With SOGGA11, we obtain for ordered Zn0.25Cd0.75Te (#38) a highest zone-centre vibration of the computed cell of 177.7 cm⁻¹ and an energy of mixing from ZnTe and CdTe in the P42/mnm structure of 10.69 meV/atom.
Calculations on ThGeSe (I4/mmm) with MACE-MPA-0 (machine-learned potential) yield a highest zone-centre vibration of the computed cell of 169.4 cm⁻¹.